## Ru2AlGa3 [C2]
TM results
RuAl2–RuGa2 mixing energy (Fddd endmembers as reference): -4.805 meV atom⁻¹